- B2 LaTl: anisotropic Eliashberg theory in PBEsol anisotropic Eliashberg Tc 0.6 K
- LaIrSi₃ [No. 107]: r²SCAN calculated density 7.61 g/cm^3, energy relative to competing phases -60 meV atom⁻¹, cohesion energy 5.90 eV/atom, DOS(EF) 0.31 per eV per atom